Simulation summary

HSE06+D3 gives a freestanding sheet of InGa5Te3Se3 in Cm, no. 8 (number of layers: 1) an avg. NN distance rNN of 2.520 Å, a thickness t measured between outermost atomic centres of 5.524 Å, a cell parameter a of 3.961 Å and a cell parameter along the b axis of 23.39 Å.
hybrid DFT (HSE06) gives the Rb4BeP2 (11-20) surface in R-3m, no. 166 (11.5 Å slab) an avg. NN distance rNN of 2.739 Å, a slab thickness between the outermost nuclei of 9.065 Å and a minimum atomic pair distance r_min of 1.990 Å.